Simulation summary

When MgTi₄AlN₂ (P6̄m2) is calculated with r2SCAN meta-GGA, the optical dielectric constant (real part, 633 nm) is 4.0 and the absorptive part ε_2 of the complex permittivity for 633 nm light is 17.